Calculated properties

According to PET-MAD-S 1.6 (machine-learned potential), Na3BrF2 (space group No. 164) has a lowest optical phonon frequency at Γ (imaginary shown as negative) of 88.82 cm⁻¹.